According to LAK on r2SCAN geometries, a Zn atom (bonded to 4 O at 1.92 to 2.09 Å) in a-InGaZnO₄ cooled at a rate of 3 × 10¹² K/s (defect-free, quenched sample 4) (remark: such values missed their lab check; a learned potential made the glass) has a quadrupole coupling C_Q of ⁶⁷Zn of -25.4 MHz. At the DD-PBE0 on r2SCAN geometries level, one additional Ru atom in an H-free amorphous SiOC network with 9% C (charge +3, Fermi level at mid-gap, mean over cells' lowest sites) (remark: not checked against measurements; the glass is a bond-switching model; this method may prefer other sites) shows a solution energy (against a free Ru atom) of 3.37 eV. At the r2SCAN+rVV10 level, the reaction O-H* + HfCl4 → O-HfCl3* + HCl on model ruthenium native oxide, disordered RuO₂ on Ru(0001), OH density 3.8 per nm² (1.57 nm² cell) (remark: not checked against measurements; one patch of a glass that a learned potential made) shows a reaction energy (from the separated reactants to the adsorbed products) of -1.42 eV, a reaction energy (from the separated reactants to the separated products) of -0.93 eV and a desorption energy of the gaseous product of 0.48 eV. At the r2SCAN with HSE06 band edges level, an interstitial lithium atom in rutile MgF₂ [#136] (with the pure elements as reservoirs) (remark: a lower state may be missing; not checked against measurements) shows a formation energy with Fermi level in mid gap of -1.99 eV and a most stable charge with Fermi level in mid gap of 1 e. According to transition-state theory on optB88-vdW//r2SCAN+rVV10, the reaction [CH3O3S]* + Mo(CO)6 → [CH3O3S]Mo(CO)5* + CO at a full inhibitor layer of methanesulfonic acid (bound by MeSO3H + OH* → CH3SO3* + H2O; 3.6 per nm²), less one molecule per cell, on amorphous Al2O3 with 7.2 OH per nm² (1.11 nm² cell, gas at 10 Pa) (remark: not checked against measurements; one patch of a glass that a learned potential made; the slab has a lower form; with estimated vibrations) has a Arrhenius activation energy of the reaction from the adsorbed state (250 °C) of 1.41 eV, a log10 of the rate constant of the reaction from the adsorbed state in s⁻¹ (250 °C) of -0.7, a log10 of the reverse rate constant in s⁻¹ (250 °C) of 8.1 and a log10 of the reaction probability per collision (250 °C) of -10.1. According to r2SCAN+rVV10, wurtzite GaN co-doped with Li (12.5% of cation sites) and Ti (25% of cation sites) (stress-free, one quasi-random Ga30Ti12Li6N48 cell) (remark: not checked against measurements) has a lattice constant a of 3.230 Å and a lattice constant c of 5.092 Å. At the detailed balance with unit sticking on rev-vdW-DF2 level, BF3 adsorbed on Ir(111) (remark: this method missed its lab check on binding energies) shows a log10 of the desorption rate constant in s⁻¹ (200 °C) of 12.8, a log10 of the desorption rate constant in s⁻¹ (300 °C) of 13.0 and a log10 of the desorption rate constant in s⁻¹ (400 °C) of 13.1. At the HSE06-D3//r2SCAN+rVV10 level, Hf(NMe2)4 adsorbed on aminated monoclinic HfO2(001), with 3.8 bridging NH2 and 3.8 bridging OH per nm² (coverage 0.95 per nm², reacted: HfC8H25N4 (with H from the surface, on N and O)) (remark: not checked against measurements; the surface is metastable, as it has a lower form; other products may be lower) shows a reactive adsorption energy from the gas (negative if exothermic) of -2.11 eV. At the r2SCAN + harmonic transition-state theory level, an extra N atom in amorphous WN (mean over cells, no tunneling) (remark: not checked against measurements; a cell of the glass isn't fully settled; a saddle's energy may be too low, if the glass itself settled; one hop may have a higher saddle; leaves out a cell with no converged saddle; exchange with the host's own atoms wasn't searched, and may be easier; for H in metallic glasses such barriers are mostly above the measured ones; a learned potential made the glass; may be off by several orders of magnitude) shows a log10 of the diffusivity in m²/s (25 °C) of -53.1, a log10 of the diffusivity in m²/s (100 °C) of -43.7 and a log10 of the diffusivity in m²/s (400 °C) of -27.2. At the r²SCAN level, an O atom (neighbours Ga at 1.85 Å (which has 4 O), Zn at 1.93 Å (4 O), Zn at 1.96 Å (4 O); 2.81 Å from the defect) at interstitial H (charge -1; as H on metal; nearest metals Ga at 1.6 Å, Ga at 2.3 Å, Zn at 2.6 Å, Zn at 3.1 Å and Zn at 3.3 Å) in a-In–Ga–Zn–O with cation ratio In:Ga:Zn = 1:3:6 (remark: such values missed their lab check; a learned potential made the glass; usually not the lowest form at this charge) shows a quadrupole coupling C_Q of ¹⁷O of 2.85 MHz and a field-gradient asymmetry η of 0.20. At the optB88-vdW on rev-vdW-DF2 geometries level, an ordered monolayer of the silanetriol C12H12O3Si (O-H* + R-Si(OH)3 → O-Si(OH)2R* + H2O, R = biphenyl-4-yl) on β-Si3N4(0001) with 6.0 OH and 6.0 NH per nm² (2 molecules per nm², 1 per cell) (remark: this kind of calculation missed its lab check; such changes were mostly too negative; the silanes aren't cross-linked) shows a change in work function on coating (the step in the vacuum level, with no band bending) of -1.54 eV. According to PBEsol on r2SCAN+rVV10 geometries, an MIM capacitor of t-phase (P42/nmc) Hf₀.₅Zr₀.₅O₂ (100) with its Ti-terminated TiN(111) top and bottom electrodes shorted (8 cation planes thick, ordered alloy, clamped to the polar phase's lattice, pseudocubic indices, fourfold axis in the plane along the polar phase's long axis, rock-salt TiN strained to fit the film, abrupt single-domain model) (remark: not checked against measurements) has an out-of-plane electric field in the film (magnitude) of 0.0 MV/cm. According to scalar-relativistic ωB97M-V, the N–Mg pair (neutral atoms, isolated) (lowest electronic state found, relative to the separate atoms) (remark: not checked against measurements) has an interaction energy (0.7 Å apart) of 82.07 eV, an interaction energy (0.8 Å apart) of 52.72 eV, an interaction energy (0.9 Å apart) of 35.42 eV, an interaction energy (1 Å apart) of 24.20 eV, an interaction energy (1.1 Å apart) of 16.37 eV and an interaction energy (1.2 Å apart) of 10.79 eV. At the r2SCAN+rVV10 level, the reaction MoO2Cl2 → MoO2Cl* + Cl* (dissociative adsorption) on clean Nb(110) (1.23 nm² cell) (remark: not checked against measurements; other bonds change too) shows a reaction energy (from the separated reactants to the product) of -6.93 eV. According to r2SCAN+rVV10, amorphous AlF3 (1.39 nm² cell) (remark: one site of one small amorphous model) has a highest occupied level of the slab (relative to vacuum) of -9.36 eV and a lowest unoccupied level of the slab (relative to vacuum) of -2.80 eV. At the rev-vdW-DF2 level, MoO₂F* dissociation to MoO₂* + F* on Si/Mo(110) with 16.9 Si atoms/nm² (1.12 nm² cell) (remark: this method missed its lab check on clean surfaces' barriers; the barrier may be too high, as the path starts above the reactants' lowest state) shows a reverse activation barrier from the separately adsorbed products of 1.20 eV and an energy of the transition state less that on the clean surface, both relative to the gas of 2.15 eV. According to harmonic transition-state theory on rev-vdW-DF2, the reaction Ti(N(CH3)2)Cl* → TiCl* + N(CH3)2* on Al-terminated γ-TiAl(110) (remark: this method missed its lab check on barriers) has a log10 of the forward rate constant in s⁻¹ (200 °C) of 0.8, a log10 of the forward rate constant in s⁻¹ (300 °C) of 2.8, a log10 of the forward rate constant in s⁻¹ (400 °C) of 4.2 and a log10 of the backward rate constant in s⁻¹ (300 °C, per site at unit coverages) of 9.0. At the ωB97M-V//ωB97X-D3(BJ) level, electron-impact ion-pair formation from gas-phase Se(SH)₂ yielding Se(SH)⁺ and SH⁻ (remark: not checked against measurements; a ground state's spin is unsure) shows a thermochemical threshold energy at 0 K of 8.96 eV. At the DD-RSH-CAM level, Nb on Ge's site in GeSi3 [P-4m2] (an ordered alloy) (remark: this method missed its lab check on levels) shows a zero phonon line (hole capture at charge -1) of 0.52 eV, a relaxation energy (hole capture at charge -1) of 0.05 eV, an emission peak if radiative (hole capture at charge -1) of 0.47 eV and an emission width at 300 K (hole capture at charge -1) of 0.12 eV. At the B2GP-PLYP-D3(BJ)//ωB97X-D3(BJ) level, gaseous Me2O (name: dimethyl ether) shows a vertical ionization energy of 10.12 eV and an adiabatic ionization energy of 9.82 eV. At the scalar-relativistic r2SCAN level, the Sc–Re pair (neutral atoms, isolated) (lowest electronic state found, relative to the separate atoms) (remark: not checked against measurements; lacks spin-orbit coupling, which matters here) shows an interaction energy (1 Å apart) of 130.0 eV, an interaction energy (1.1 Å apart) of 78.26 eV, an interaction energy (1.2 Å apart) of 46.60 eV, an interaction energy (1.3 Å apart) of 26.84 eV, an interaction energy (1.4 Å apart) of 14.61 eV and an interaction energy (1.5 Å apart) of 7.319 eV. At the r2SCAN ΔSCF on r2SCAN+rVV10 geometries level, a Ga atom (in C2H6Ga; bonded to 2 C, and to 2 Al of the surface) of reacted GaMe3 (split into C2H6Ga (on Al) and CH3 (on Al)) on clean Al(111) (coverage 0.91 per nm²) (remark: its lab check passed, but had no case like this; its calibration, in a metal, may not carry over; other products may be lower) shows a core-level Ga 2p3/2 binding energy (from the Fermi level, calibrated to one measured line) of 1116.19 eV. At the PBE0-D3(BJ)//ωB97X-D3(BJ) level, dissociative electron attachment to gas-phase Co(CO)₂(NO)(NH₃) producing Co(CO)₂(NO)⁻ and NH₃ (remark: not checked against measurements) shows a thermochemical threshold energy at 0 K of -0.80 eV. According to r2SCAN+rVV10, the reaction [C3H7O]* + Mo(CO)6 → [C3H7O]Mo(CO)5* + CO at a full inhibitor layer of isopropanol (bound by iPrOH → C3H7O* + ½ H2; 4.0 per nm²) on clean W(110) (1.48 nm² cell) (remark: not checked against measurements; from a constrained structure, not a true saddle; the top may be a constrained point on the way into the layer) has a transition-state energy (relative to the separated reactants) of 1.13 eV.